Compound	Space group	Method	Result
TlScS2	P63/mmc	the study of doping limits (r2SCAN, against HSE06's band edges)	n-type doping limit below the conduction-band bottom 0.42 eV; p-type doping limit above the valence-band top -0.93 eV
CuHg2AlSe4	No. 82	the study of doping limits (r2SCAN+rVV10, against HSE06's band edges)	n-type doping limit below the conduction-band bottom -0.02 eV; p-type doping limit above the valence-band top 0.17 eV; higher doping limit 0.17 eV
Sr2Ta2O7	Cmcm	the study of doping limits (r2SCAN, against HSE06's band edges)	n-type doping limit below the conduction-band bottom -0.17 eV
perovskite NaSbO3	Pnma	the study of doping limits (r2SCAN, against HSE06's band edges)	n-type doping limit below the conduction-band bottom -1.38 eV; p-type doping limit above the valence-band top 1.17 eV
ordered Cd0.125Zn0.875Se	No. 216	the study of doping limits (r2SCAN+rVV10, against HSE06's band edges)	n-type doping limit below the conduction-band bottom -0.02 eV; p-type doping limit above the valence-band top -0.38 eV
antifluorite K2O	Fm-3m	the study of doping limits (r2SCAN, against HSE06's band edges)	n-type doping limit below the conduction-band bottom 0.43 eV
Ga2GeSe	No. 122	the study of doping limits (r2SCAN+rVV10, against HSE06's band edges)	n-type doping limit below the conduction-band bottom 0.22 eV; p-type doping limit above the valence-band top 0.13 eV
ZrGe2O6	No. 162	the study of doping limits (r2SCAN, against HSE06's band edges)	n-type doping limit below the conduction-band bottom 0.83 eV; p-type doping limit above the valence-band top 1.48 eV
Pb3Bi2Se6	R-3m	the study of doping limits (r2SCAN+rVV10, against HSE06's band edges)	n-type doping limit below the conduction-band bottom 0.04 eV; p-type doping limit above the valence-band top 0.24 eV
Al4SiC4	No. 186	the study of doping limits (r2SCAN, against HSE06's band edges)	n-type doping limit below the conduction-band bottom 0.81 eV; higher doping limit 1.21 eV
Cu2In2Se3S	C2	the study of doping limits (r2SCAN, against HSE06's band edges)	n-type doping limit below the conduction-band bottom -0.23 eV; p-type doping limit above the valence-band top -0.15 eV
Ga2SiSe	No. 122	the study of doping limits (r2SCAN, against HSE06's band edges)	n-type doping limit below the conduction-band bottom 0.487 eV; p-type doping limit above the valence-band top 0.33 eV
ZnAl2S4	No. 82	the study of doping limits (r2SCAN+rVV10, against HSE06's band edges)	n-type doping limit below the conduction-band bottom 0.61 eV; p-type doping limit above the valence-band top 1.34 eV
ZnBeTe2	No. 115	the study of doping limits (r2SCAN+rVV10, against HSE06's band edges)	n-type doping limit below the conduction-band bottom 0.81 eV; p-type doping limit above the valence-band top -0.80 eV
Mg3Se2S	No. 9	the study of doping limits (r2SCAN+rVV10, against HSE06's band edges)	n-type doping limit below the conduction-band bottom -0.66 eV; p-type doping limit above the valence-band top 0.40 eV
Sr2TaN3	No. 15	the study of doping limits (r2SCAN, against HSE06's band edges)	n-type doping limit below the conduction-band bottom -0.21 eV
MgHg3Se4	P-43m	the study of doping limits (r2SCAN+rVV10, against HSE06's band edges)	n-type doping limit below the conduction-band bottom -0.57 eV; p-type doping limit above the valence-band top 0.08 eV; lower doping limit -0.57 eV
BaAg2SnS4	No. 121	the study of doping limits (r2SCAN, against HSE06's band edges)	n-type doping limit below the conduction-band bottom 0.52 eV
Pb3SnTe4	No. 123	the study of doping limits (r2SCAN+rVV10, against HSE06's band edges)	n-type doping limit below the conduction-band bottom 0.31 eV; p-type doping limit above the valence-band top -0.56 eV
baddeleyite-type HfO2	-	the study of doping limits (r2SCAN, against HSE06's band edges)	n-type doping limit below the conduction-band bottom -0.11 eV; p-type doping limit above the valence-band top 0.92 eV
GeSiS3	No. 14	the study of doping limits (r2SCAN+rVV10, against HSE06's band edges)	n-type doping limit below the conduction-band bottom 1.02 eV
C6O3N6	No. 4	the study of doping limits (r2SCAN+rVV10, against HSE06's band edges)	n-type doping limit below the conduction-band bottom 2.91 eV
tetradymite-type Sb2Te2Se	R-3m	the study of doping limits (r2SCAN+rVV10, against HSE06's band edges)	n-type doping limit below the conduction-band bottom 0.03 eV; p-type doping limit above the valence-band top -0.56 eV
Ag4CdGe2S7	No. 9	the study of doping limits (r2SCAN, against HSE06's band edges)	n-type doping limit below the conduction-band bottom 0.70 eV; p-type doping limit above the valence-band top 0.43 eV; higher doping limit 0.70 eV